Q: What does harmonic transition-state theory on optB88-vdW//rev-vdW-DF2 give for adsorbed HCOOH → adsorbed CHOH + adsorbed O on Ru(0001) bearing 3.1 Me-amd ligands per nm² (1.59 nm² cell, Me-amd: N,N'-dimethylacetamidinate) (remark: the same calculation in rev-vdW-DF2 missed its lab check on clean surfaces' barriers)?
A: The log10 k_fwd (s⁻¹) at 200 °C is 3.0, the log10 k_fwd (s⁻¹) at 300 °C is 4.5, the log10 k_fwd (s⁻¹) at 400 °C is 5.6 and the log10(reaction probability per collision from the gas) at 300 °C, site blocking by the layer ignored is -7.0.

Q: What does harmonic transition-state theory on RPBE//rev-vdW-DF2 give for the loss of the acac ligand from Rh(acac)* to give Rh* and acac* on Rh(100) (acac: acetylacetonate) (remark: the barrier may be too low, as DFT didn't follow the whole path)?
A: The log10 k_fwd (s⁻¹) at 200 °C is 4.3, the log10 k_fwd (s⁻¹) at 300 °C is 5.9, the log10 k_fwd (s⁻¹) at 400 °C is 7.0 and the log10(k_rev/s⁻¹) at 300 °C, per site at unit coverages is 5.5.